Calculated properties

At the r2SCAN level, trigonal Sc2MnRh3 (space group P-3m1, no. 164) shows a saturation magnetization of 0.57 T and a spin polarization at EF of 6 %.
At the r2SCAN level, Cr5S8 (space group C2/m) shows a saturation magnetization of 0.41 T and a spin polarization at EF of 99 %.